Simulation summary

Compound, Space group, Functional, Hf 5d PDOS at E_F (states/eV/Hf atom), Fe 3d PDOS at E_F (states/eV/Fe atom), Si 3p PDOS at E_F (states/eV/Si atom)
orthorhombic HfFeSi2, No. 62, DFT-r2SCAN, 0.26, 0.33, 0.050